Within r2SCAN, an O atom (bonded to 1 In, 2 Ga and 1 Zn; 2.80 Å from the defect) at an O vacancy holding two H (charge +2; as one H on metal and a hydroxyl; the missing O was bonded to 1 In, 1 Ga and 1 Zn; nearest metals In at 2.0 Å, Ga at 2.0 Å, Zn at 2.5 Å, Zn at 2.9 Å and Ga at 2.9 Å) in amorphous InGaZnO4 (cooled at 3 K/ps) (remark: not checked against measurements; a learned potential made the glass; without the cell's charged background, about 0.2 eV higher per unit of positive charge; with the core hole its sign may differ) is found to have an initial-state chemical shift of the O 1s binding energy from its mean in the defect-free film of 0.48 eV and an initial-state O 1s core-level binding energy shift relative to the same atom in the defect-free structure of 0.19 eV.